| crystal | space group | theory | result | expt. |
|---|---|---|---|---|
| ThNBr | P4/nmm | rev-vdW-DF2 | computed energy band gap 2.45 eV | - |
| L12 TaRh3 | Pm-3m | time-dependent LDA | main EELS peak energy (TDDFT) 28.3 eV | - |
| orthorhombic Mg2PdPt4Zn3 | #25 | r2SCAN | average volume per atom 14.6 A^3/atom | - |
| zinc-blende gallium(III) arsenide | #216 | r2SCAN | shear modulus of elasticity 48 GPa; elastic modulus 117 GPa | shear modulus = 47 GPa (polycrystal, 298 K), Young's modulus = 118 GPa |
| CaZnSi2 | Cmcm | LDA | ΔHf -0.38 eV atom⁻¹ | - |
| rhombohedral CaSnSe2 | #166 | r2SCAN | optical permittivity ε_opt 8.70; lowest zone-centre optical mode frequency 48 cm^-1; highest phonon frequency at Γ with the non-analytical term correction 243 cm^-1; mean infrared-active phonon frequency 53 cm^-1 | - |
| ellisite (Tl3AsS3) | - | r2SCAN | volumetric mass density 6.72 g cm⁻³; ΔE vs. competing phases 6 meV/atom; cohesive energy per atom 2.97 eV atom⁻¹ | density = 7.1 g/cm³ (ellisite, synthetic) |
| K4CdZnPb2 | C2/m | r²SCAN+rVV10 | average volume per atom 36.4 A^3/atom | - |
| monoclinic CsAg(OH)2 | #5 | r2SCAN | average volume per atom 17.2 A^3/atom | - |
| cubic Mg2RhAs | #216 | PBEsol | computed energy band gap 0.00 eV | - |
| orthorhombic ScNiSn | #62 | r²SCAN+rVV10 | magnetization M 0.00 μB/atom | - |
| orthorhombic HfSBr2 | #71 | r²SCAN+rVV10 | magnetization M 0.00 μB/atom | - |